Computed values

HSE06+SOC predicts that electron carriers in tetragonal BaCu2S2 in I4/mmm, tetragonal has a Seebeck coefficient (1e+18 cm⁻³ doping, 600 K) of -523 uV/K, a Seebeck coefficient (1e+19 cm⁻³ doping, 600 K) of -328 uV/K and a Seebeck coefficient (1e+20 cm⁻³ doping, 600 K) of -152 uV/K. r2SCAN gives Tl6TeO6 in R-3 a highest polar LO phonon frequency of 572 1/cm. r2SCAN predicts that orthorhombic LuCuO3 in Pnma, orthorhombic has a calculated smallest direct gap of 0.51 eV. r2SCAN gives ZrRhIn5 in P4/mmm a ħω_ph at 50% of cumulative ρ(77 K) of 11 meV. r2SCAN predicts that monoclinic PdAu2F8 in P21/c, monoclinic (600 K) has a median speed of the phonons responsible for heat conduction along the hardest heat-flow direction of 0.83 km s⁻¹ and a median relaxation time τ of the heat carriers in the most thermally resistive direction of 4.8 ps. r2SCAN+SOC gives electron carriers in orthorhombic K2AgVS4 in Fddd, orthorhombic (remark: The undoped crystal's own electrons and holes change the coefficient by 10 μV/K or more up to 10¹⁸ per cm³ at 900 K, and the second set's often at heavier doping and lower temperature too. Those values hang on the gap, and on giving electrons and holes the same relaxation time. r2SCAN usually makes a gap too narrow. HSE06 gives these bands a gap of 2.31 eV; The electrons are so heavy that they may hop rather than move in bands, which the calculation assumes) a Seebeck coefficient (1e+18 cm⁻³ doping, 300 K) of -702 uV/K, a Seebeck coefficient (1e+19 cm⁻³ doping, 300 K) of -504 uV/K, a Seebeck coefficient (1e+20 cm⁻³ doping, 300 K) of -307 uV/K and a Seebeck coefficient (1e+21 cm⁻³ doping, 300 K) of -127 uV/K. r2SCAN and r2SCAN+rVV10 predicts that Tl2Nb3Br9 in C2/m has an electronic dielectric constant of 5.54, an ε_ion of 4.16, a RI of 2.35, a birefringence Δn of 0.010, a R (below Eg) of 0.163 and an electronic polarizability αe of 57.7 Å³ per formula unit. r2SCAN gives perovskite-type HoRh3B a slope of ω(P) for the highest-energy phonon of 6.0 cm-1/GPa, a −d ln ω_max/d ln V of 2.27, a minimum Grüneisen coefficient of vibrational modes with wavenumbers of at least 50 cm-1 of 1.5 and a bulk modulus of 200 GPa. r2SCAN and r2SCAN+rVV10 predicts that triclinic PdSb2F12 in P-1, triclinic has a static dielectric constant of 5. r2SCAN and r2SCAN+rVV10 predicts that hexagonal Y2AgAuS4 in P-6m2, hexagonal has an ordinary refractive index of 2.223 and a refractive index for light polarized along the c axis of 2.527. r2SCAN gives orthorhombic CaSc2S4 in Pnma, orthorhombic (300 K) a median phonon mean free path for heat conduction of 15 nm, a median heat-carrier speed of 3.2 km s⁻¹ and a median lifetime of heat-carrying phonons of 4.4 ps. r2SCAN+U predicts that AgNiGaF6 in P-31c (at 300 K) has a phonon frequency below which 50% of the heat is carried for a grain size of 100 nm of 55 1/cm and a phonon frequency below which 90% of the heat is carried for a grain size of 100 nm of 229 1/cm. r2SCAN+U predicts that MgFeIrO6 in P-31c has a root-mean-square displacement of Mg along one axis at 298 K of 0.074 angstrom, a root-mean-square displacement of Fe along one axis at 298 K of 0.072 angstrom, a root-mean-square displacement of Ir along one axis at 298 K of 0.053 angstrom and a root-mean-square displacement of O along one axis at 298 K of 0.074 angstrom. r2SCAN gives trigonal SrRhTeO6 in P312, trigonal a highest phonon frequency ω_max of 700 1/cm, a highest zone-centre LO frequency of 696 1/cm, an average phonon frequency of 373 1/cm, a Debye characteristic temperature from the first moment of the phonon spectrum of 716 K, a widest gap in the phonon density of states of 98 1/cm and an energy of zero-point lattice vibrations of 69.4 meV atom⁻¹. HSE06+SOC gives tetragonal BaScSe2F in P4/mmm, tetragonal an intrinsic Seebeck coefficient at 900 K with DOS scattering of -224 uV/K. r2SCAN+SOC gives tetragonal BaCu2Se2 in I4/mmm, tetragonal (remark: The undoped crystal's own electrons and holes change the coefficient by 10 μV/K or more up to 10¹⁸ per cm³ at 600 K and up to 10¹⁹ at 900 K, and the second set's often at heavier doping and lower temperature too. Those values, of which some even have their sign reversed, hang on the gap, and on giving electrons and holes the same relaxation time. r2SCAN usually makes a gap too narrow. HSE06 gives these bands a gap of 1.16 eV) an a-axis electrical conductivity per relaxation time σ/τ of the undoped material at 300 K of 1.6e-05 ×10¹⁸ per Ω m s, an a-axis electrical conductivity per relaxation time σ/τ of the undoped material at 600 K of 0.027 ×10¹⁸ per Ω m s, an a-axis electrical conductivity per relaxation time σ/τ of the undoped material at 900 K of 0.41 ×10¹⁸ per Ω m s, an intrinsic c-axis conductivity per unit relaxation time (σc/τ) at T = 300 K of 3.2e-06 ×10¹⁸ per Ω m s, an intrinsic c-axis conductivity per unit relaxation time (σc/τ) at T = 600 K of 0.0038 ×10¹⁸ per Ω m s and an intrinsic c-axis conductivity per unit relaxation time (σc/τ) at T = 900 K of 0.050 ×10¹⁸ per Ω m s.